Simulation summary

When the W/o-Hf₀.₅Zr₀.₅O₂/W stack in short circuit ((001)-oriented Pca2_1 film, (110)-oriented metal) (8 cation planes thick, ordered alloy, bcc W strained to fit the film, abrupt single-domain model, polarization counted from cubic fluorite, with 1/6 O removed for each outermost cation at its top interface, polarized toward the top interface, at the interface that the polarization points away from) is calculated with r²SCAN+rVV10 (remark: not checked against measurements), the N_contacts/A for Hf(film)–W(electrode) is 15.1 per nm², the minimum Hf(film)–W(electrode) interatomic distance d_min is 2.95 Å and the average contact length d_avg from hafnium in the film to tungsten in the electrode is 3.52 Å.